{"compound": "LaCoAsO6", "space_group": "#5", "method": "r²SCAN+U", "formation energy [eV/atom]": -2.05}